First-principles data

Within HSE06 on r²SCAN+rVV10 geometries, ZrO₂ (polar orthorhombic, No. 29) doped with Y and Ta on 12.5% and 12.5% of the cation sites respectively (stress-free, one quasi-random Zr24Y4Ta4O64 cell, uniform polarization reversal with the polar and spacer layers swapping roles) (remark: another path to the same state is lower) is found to have a calculated band gap (at the transition state) of 5.7 eV.

wurtzite GaN co-doped with Sr (8.33% of cation sites) and Ti (8.33% of cation sites) (stress-free, one quasi-random Ga40Sr4Ti4N48 cell) was studied in HSE06 on r²SCAN+rVV10 geometries (remark: this method missed its lab check), where its calculated band gap (counting any defect levels) equals 2.8 eV.

the polar Pca2₁ phase of Hf₀.₅Zr₀.₅O₂ with 6.25 cat.% Sc and compensating vacancies on 1.56% of O sites ((001) film at +2% biaxial strain, one quasi-random Hf15Zr15Sc2O63 cell, uniform polarization reversal with oxygen crossing the cation planes, through Pbcm) was studied in HSE06 on r²SCAN+rVV10 geometries, where its calculated band gap (at the transition state) equals 4.8 eV.

Within DFT (PBEsol), tetragonal (P42/nmc) ZrO2 with Er on 6.25% of the cation sites and compensating vacancies on 1.56% of the O sites (clamped to the polar phase's (001) plane at +2% biaxial strain, in its own lowest orientation, one quasi-random Zr30Er2O63 cell) (remark: not checked against measurements; the tetragonal cell is distorted, and is tetragonal only on average; 4f levels left out) is found to have a calculated band gap (counting any defect levels) of 4.0 eV.

Within DFT-LDA, In-doped anatase TiO₂ with 2 In substituting for Ti and 1 oxygen vacancy per 12 formula units (lowest arrangement found, stress-free, space group P1) (remark: not checked against measurements) is found to have a calculated band gap of 2.7 eV.

Within HSE06 on r²SCAN+rVV10 geometries, the polar Pca2₁ phase of HfO₂ with 6.25 cat.% Co and compensating vacancies on 3.12% of O sites (stress-free, one quasi-random Hf30Co2O62 cell, uniform polarization reversal with the polar and spacer layers swapping roles) is found to have a calculated band gap (at the transition state) of 4.4 eV.

Within DD-PBE0 on r²SCAN+rVV10 geometries, anatase (TiO₂)_8 containing 2 substitutional Hf at Ti positions (one quasi-random cell, stress-free, space group C2/m) (remark: not checked against measurements; functionals give different space groups) is found to have a calculated band gap of 3.7 eV.

antipolar orthorhombic (Pbca) Hf0.5Zr0.5O2 with Y on 12.5% of the cation sites, Ti on 6.25% of the cation sites and compensating vacancies on 3.12% of the O sites (stress-free, one quasi-random Hf13Zr13Y4Ti2O62 cell) was studied in DFT (PBEsol) (remark: not checked against measurements), where its calculated band gap (counting any defect levels) equals 2.8 eV.

Within HSE06 hybrid DFT, monoclinic (P21/c) ZrO2 with Y on 6.25% of the cation sites and compensating vacancies on 1.56% of the O sites, with the dopants filling adjacent cation planes in turn, normal to the polar phase's c axis (stress-free, Zr30Y2O63 cell) (remark: not checked against measurements) is found to have a calculated band gap (counting any defect levels) of 5.2 eV.

Within HSE06 on r²SCAN+rVV10 geometries, the polar Pca2₁ phase of HfO₂ with 6.25 cat.% Mg and compensating vacancies on 3.12% of O sites (stress-free, one quasi-random Hf30Mg2O62 cell, uniform polarization reversal with the polar and spacer layers swapping roles) (remark: another path to the same state is lower) is found to have a calculated band gap (at the transition state) of 5.3 eV.

Within r²SCAN+rVV10, Pca2₁ HfO₂ ((111) film at +3% biaxial strain) (remark: not checked against measurements) is found to have a calculated band gap of 4.9 eV.

the polar Pca2₁ phase of ZrO₂ with 3.12 cat.% Sr and compensating vacancies on 1.56% of O sites (clamped to the polar phase's (001) plane at +2% biaxial strain, in its own lowest orientation, one quasi-random Zr31SrO63 cell) was studied in r²SCAN+rVV10 (remark: not checked against measurements), where its calculated band gap (counting any defect levels) equals 4.0 eV.

the polar Pca2₁ phase of HfO₂ with 6.25 cat.% Yb and compensating vacancies on 1.56% of O sites (stress-free, one quasi-random Hf30Yb2O63 cell) was studied in HSE06 on r²SCAN+rVV10 geometries (remark: not checked against measurements; 4f levels left out), where its calculated band gap (counting any defect levels) equals 5.0 eV.

Within DFT-LDA, polar orthorhombic (Pca21) Hf0.5Zr0.5O2 with Gd on 6.25% of the cation sites and compensating vacancies on 1.56% of the O sites ((001) film at 0% biaxial strain, one quasi-random Hf15Zr15Gd2O63 cell) (remark: not checked against measurements; 4f levels left out) is found to have a calculated band gap (counting any defect levels) of 3.3 eV.

Within HSE06 on r²SCAN+rVV10 geometries, TiO₂ with a rutile-type crystal structure ((100) film at 0% biaxial strain, space group P42/mnm) (remark: not checked against measurements) is found to have a calculated band gap of 3.4 eV.

Zn+Ti co-substituted rocksalt AlN (cation-site fractions: 16.7% Zn, 16.7% Ti) (stress-free, one quasi-random Al32Zn8Ti8N48 cell) was studied in HSE06 on r²SCAN+rVV10 geometries (remark: this method missed its lab check), where its calculated band gap (counting any defect levels) equals 1.9 eV.

wurtzite Al₀.₆₇Sc₀.₃₃N doped with 8.33% La on the cation sites ((0001) film at 0% biaxial strain, one quasi-random Al28Sc16La4N48 cell, uniform polarization reversal through the layered hexagonal structure) was studied in HSE06 on r²SCAN+rVV10 geometries, where its calculated band gap (at the transition state) equals 2.2 eV.

Within HSE06 hybrid DFT, scandium-doped wurtzite Zn₀.₆₇Mg₀.₃₃O (4.17% of the cation sites) with 2.08% compensating cation vacancies (stress-free, one quasi-random Zn29Mg16Sc2O48 cell) (remark: this method missed its lab check) is found to have a calculated band gap (counting any defect levels) of 3.0 eV.

Zn+V co-substituted rocksalt AlN (cation-site fractions: 16.7% Zn, 8.33% V) (stress-free, one quasi-random Al36Zn8V4N48 cell) was studied in HSE06 on r²SCAN+rVV10 geometries (remark: this method missed its lab check), where its calculated band gap (counting any defect levels) equals 1.4 eV.

Within HSE06 on r²SCAN+rVV10 geometries, polar orthorhombic (Pca21) Hf0.5Zr0.5O2 with Y on 6.25% of the cation sites and compensating vacancies on 1.56% of the O sites (clamped to the polar phase's (111) plane at +3% biaxial strain, in its own lowest orientation, one quasi-random Hf15Zr15Y2O63 cell) (remark: not checked against measurements) is found to have a calculated band gap (counting any defect levels) of 5.0 eV.

Within PBEsol on r²SCAN+rVV10 geometries, bulk hexagonal (wurtzite) Al₀.₈₆Sc₀.₁₄N (ordered alloy with zigzag chains of the rarer cation, stress-free) (remark: not checked against measurements) is found to have a calculated band gap of 3.4 eV.

Within HSE06 on r²SCAN+rVV10 geometries, polar orthorhombic HfO₂ doped with 25% Zr (cation-site basis), dopant-ordered by filling adjacent cation planes perpendicular to the Pca2_1 c axis in turn (stress-free, Hf24Zr8O64 cell, lowest unconstrained path found for polarization reversal in 32 formula units) is found to have a calculated band gap (at the transition state) of 5.8 eV.

Within r2SCAN meta-GGA, layered hexagonal Al₀.₆₇Sc₀.₃₃N doped with 16.7 cat% Ga, held flat (stress-free, one quasi-random Al24Sc16Ga8N48 cell) (remark: the same calculation in HSE06 missed its lab check) is found to have a calculated band gap (counting any defect levels) of 2.0 eV.

Within HSE06 on r²SCAN+rVV10 geometries, (Ga + Ta)-doped rutile TiO₂ (8-f.u. cell, Ti sites substituted with 3 Ga and 3 Ta) (one quasi-random cell, stress-free, space group Imm2) (remark: not checked against measurements) is found to have a calculated band gap of 3.8 eV.